Calculated properties

## MgSiO3 in C2/m, +0.75% uniaxial strain along [010]
PBE results
me*: 0.42 mₑ